DFT results

According to PET-OMat-S (machine-learned potential), a neutral vacant Zn site (site 1 of 2) in Mg3CdZn2S6 [#160] (48-atom cell, μi = μi(pure element)) has a formation energy E_f of 3.76 eV.
At the PET-OMat-S (machine-learned potential) level, a neutral vacant Ba site (7-fold site) in Ba2CdSb2 [#36] (30-atom cell, μi = μi(pure element)) shows a formation energy E_f of 3.50 eV.
According to PBEsol, a neutral B interstitial in MnFe5Co2 [#139] (32-atom cell, μi = μi(pure element)) has a formation energy E_f of 1.16 eV.
At the LDA level, a neutral vacant Si site (site 4 of 11) in Ge4Si11C [#8] (32-atom cell, μi = μi(pure element)) (remark: doubtful: it includes the strain energy of another functional's geometry) shows a formation energy E_f of 2.62 eV.
According to PBEsol, a neutral vacant Ir site (site 3 of 3) in Ir5Rh3 [#65] (Ir-rich limit, 32-atom supercell) has a formation energy E_f of 1.90 eV.
According to PBEsol, a neutral Y-on-Pd antisite (next to 8 Pd and 4 Y) in LaYPd6 [P4/mmm] (32-atom cell, from the pure elements) (remark: doubtful) has a formation energy E_f of 0.44 eV.
According to r²SCAN, a neutral As interstitial in In2Al3PAs4 [I-4m2] (30-atom cell, from the pure elements) has a formation energy E_f of 3.02 eV.
According to SOGGA, a neutral vacant Te site (8-fold site) in K6MnTe4 [#186] (44-atom cell, μi = μi(pure element)) (remark: doubtful: it includes the strain energy of another functional's geometry) has a formation energy E_f of 3.40 eV.
According to PBEsol, a neutral vacant Ti site (next to 8 Al, 1 Ta and 3 Ti) in Ti5TaAl6 [#65] (36-atom cell, μi = μi(pure element)) has a formation energy E_f of 2.23 eV.
At the r²SCAN level, a neutral P vacancy (next to 4 Co and 2 Ni) in Co3NiP4 [Pm] (32-atom cell, from the pure elements) shows a formation energy E_f of 0.59 eV.
According to PET-MAD-S 1.6 (machine-learned potential), a neutral Si antisite on the Sn site in Si4Ge3Sn [#38] (32-atom cell, μi = μi(pure element)) has a formation energy E_f of -0.58 eV.
At the PBEsol level, a neutral O vacancy in BaPtBiO6 [P312] (27-atom cell, from the pure elements) shows a formation energy E_f of 1.26 eV.
At the WC level, a neutral vacant Pd site in Sc3Pd2In3 [#189] (24-atom cell, μi = μi(pure element)) (remark: doubtful: it includes the strain energy of another functional's geometry) shows a formation energy E_f of 2.23 eV.
According to TM, a neutral Ag antisite on the Rh site in Mg4Rh2Ag3 [#164] (36-atom cell, μi = μi(pure element)) (remark: doubtful: it includes the strain energy of another functional's geometry) has a formation energy E_f of 0.49 eV.
At the HSE06 level, neutral interstitial O in ScBiRu2O6 [#146] (30-atom cell, μi = μi(pure element)) (remark: doubtful: it includes the strain energy of another functional's geometry) shows a formation energy E_f of 0.60 eV.
At the LDA level, a neutral Mg antisite on the Sr site in SrMg4Zn [#51] (48-atom cell, μi = μi(pure element)) (remark: doubtful: it includes the strain energy of another functional's geometry) shows a formation energy E_f of 1.24 eV.
At the PBEsol level, a neutral vacant Ca site in CaIn2TiO6 [#146] (40-atom cell, μi = μi(pure element)) shows a formation energy E_f of 9.08 eV.
At the TM level, neutral interstitial Si in La2Rh3GaSi4 [#115] (30-atom cell, μi = μi(pure element)) (remark: doubtful: it includes the strain energy of another functional's geometry) shows a formation energy E_f of 1.16 eV.
At the AM05 level, a neutral vacant F site (next to 2 Ca, 8 F, 1 Na and 1 Y) in NaCaYF6 [#143] (27-atom cell, μi = μi(pure element)) (remark: doubtful: it includes the strain energy of another functional's geometry) shows a formation energy E_f of 6.72 eV.
At the PBEsol level, a neutral vacant Ta site in Ba3ScTa2O9 [#164] (30-atom cell, μi = μi(pure element)) shows a formation energy E_f of 11.89 eV.
According to MS0, a neutral vacant Y site (9-fold site) in Y2I3 [#12] (I-rich limit, 30-atom supercell) (remark: doubtful: it includes the strain energy of another functional's geometry) has a formation energy E_f of -1.60 eV.
At the r²SCAN level, a neutral vacant Ga site in InGaS2 [#140] (32-atom cell, μi = μi(pure element)) shows a formation energy E_f of 3.89 eV.
At the SCAN+rVV10 level, a neutral Se vacancy (site 2 of 6) in ScSb3Se6 [P1] (30-atom cell, from the pure elements) (remark: doubtful: it includes the strain energy of another functional's geometry) shows a formation energy E_f of 2.03 eV.
According to r²SCAN, a neutral S-on-Se antisite (site 3 of 4) in SnGe2SSe2 [P1] (36-atom cell, from the pure elements) (remark: doubtful: it includes the strain energy of another functional's geometry) has a formation energy E_f of -0.12 eV.
At the PBEsol level, a neutral Zn antisite on the Cu site in Sr2CuZn2Sb3 [#194] (48-atom cell, μi = μi(pure element)) shows a formation energy E_f of 0.41 eV.
At the SevenNet-0 (machine-learned potential) level, a neutral vacant As site (next to 3 Ga and 1 In) in In3Ga3As2Sb4 [#8] (36-atom cell, μi = μi(pure element)) shows a formation energy E_f of 1.45 eV.
According to HSE06, a neutral Sb vacancy (site 3 of 3) in GaAl5As3Sb3 [Cm] (24-atom cell, from the pure elements) (remark: doubtful: it includes the strain energy of another functional's geometry) has a formation energy E_f of 3.56 eV.
At the PBEsol level, a neutral vacant W site in Ti2WCu [#123] (32-atom cell, μi = μi(pure element)) shows a formation energy E_f of 2.03 eV.
At the PET-OMAD-S (machine-learned potential) level, a neutral B interstitial in Pd2Au [#139] (Pd-rich limit, 27-atom supercell) shows a formation energy E_f of -1.03 eV.
According to PBEsol, a neutral Rh-on-Al antisite in Sc2Rh5AlB2 [P4/mbm] (40-atom cell, from the pure elements) has a formation energy E_f of 3.19 eV.
At the HSE06 level, a neutral H interstitial in SnTiF6 [#15] (48-atom cell, μi = μi(pure element)) (remark: doubtful: it includes the strain energy of another functional's geometry) shows a formation energy E_f of 1.01 eV.
At the HSE06 level, a neutral In-on-Ga antisite in Hf2Pd2Cu2InGa [P-4m2] (32-atom cell, from the pure elements) (remark: doubtful: it includes the strain energy of another functional's geometry) shows a formation energy E_f of 0.24 eV.